Calculated properties

Crystal  Symmetry  Case  Method  Remark  Result
amorphous LaAlO₃ network  -  one Ne atom, energetically preferred site in one glass model, centered 2.43 Å from the nearest atom of the unperturbed network, closest approach Ne–O at 2.57 Å  rev-vdW-DF2 on r²SCAN+rVV10 geometries  not checked against measurements; a learned potential made the glass  insertion energy (from the gas phase, negative when bound) 0.55 eV
amorphous InZnO_x (In/Zn = 5/1)  -  Zn atom (bonded to 4 O at 1.94 to 2.06 Å), defect-free, melt-quenched sample 6  r2SCAN  such values missed their lab check; a learned potential made the glass  nuclear quadrupole coupling constant C_Q of ⁶⁷Zn 11.7 MHz; quadrupolar asymmetry parameter η_Q 0.18
monoclinic zirconia  -  technetium substitutional on zirconium (Tc_{Zr}), charge -3, spin 1, about C1 symmetry, nucleus: O with 1 Tc at 2.07 Å and 3 Zr at 2.09 to 2.25 Å, 2.07 Å from the atom with the most spin  r²SCAN on HSE06 geometries  this charge is never the stable one; the ground state is unsure  quadrupolar coupling constant χ of oxygen-17 -1.84 MHz; spin-up minus spin-down electron count in the atom's Voronoi cell 0.068 electrons
diamond cubic silicon  -  germanium-copper pair (Ge_{Si}–Cuᵢ), charge 0, spin 1/2, about C2v symmetry, nucleus: Si with 4 Si at 2.36 to 2.39 Å and 1 Cu at 2.71 Å, 2.71 Å from the atom with the most spin  PBEsol on HSE06 geometries  probably depends on the cell's size  spin-up minus spin-down electron count in the atom's Voronoi cell 0.012 electrons
initially bare GaAs(110), after adsorbing 8.9 F per nm²  -  removal of one surface atom as AsF3(g), 1.35 nm² cell  HSE06//r²SCAN+rVV10  not checked against measurements; a rebuilt layer, which a real surface needn't reach; an upper bound  E_removal (easiest site found, any ligands from the surface) 2.96 eV
zircon (ZrSiO₄)  -  lanthanum substitutional on zirconium (La_{Zr}), charge +1, spin 1, about C1 symmetry, nucleus: O with 1 Si at 1.66 Å and 2 Zr at 2.20 to 2.30 Å, 2.26 Å from the atom with the most spin  PBEsol on HSE06 geometries  the defect's images may have set the spin's place; the sign means little, as η is near 1  quadrupolar coupling constant χ of oxygen-17 3.39 MHz
Ni(tmeda)Cl adsorbed on Ni/Si-terminated NiSi(010) (axes b < a < c)  -  tmeda: tetramethylethylenediamine  rev-vdW-DF2  -  smallest bond length between Ni of the adsorbate and Si of the surface 2.23 Å; smallest bond length between Cl of the adsorbate and Ni of the surface 2.33 Å; d_max(Ni-N) within the adsorbate 2.20 Å; d_max(C-N) within the adsorbate 1.49 Å; intramolecular C–C bond length of the adsorbed species 1.51 Å; adsorbate Ni–Cl bond length 2.40 Å
β-silicon nitride  P6₃/m  carbon-hafnium pair (C_{Si}–Hf_{Si}), spin state with total moment 1 μB for defect charge -1 and 0 μB for defect charge -2  r2SCAN  it has rearranged away from the named sites; one vibration describes it poorly; such values missed their lab check  effective phonon frequency ħΩ for charge state -1 in the -1/-2 configuration coordinate diagram 70 meV; Huang-Rhys parameter for charge state -2, from the relaxed geometry of charge state -1 29; effective phonon frequency ħΩ for charge state -2 in the -1/-2 configuration coordinate diagram 53 meV